First-principles data

With rev-vdW-DF2, we obtain for the band of the torsion of OH bonded to Si (one mode per cell) at the reacting site before the step O-Hf(OMe)3* → O-HfH(OMe)2* + H2C=O (earlier: Hf(OMe)4 monomer binds at O-H and loses OMe as MeOH) on α-cristobalite SiO2(101) slab bearing 4.9 single silanols (≡Si-OH) per square nanometer of surface (1.6 nm² surface cell) (remark: not checked against measurements) an IIR per cell (E ⊥ surface) of 6.7 km/mol.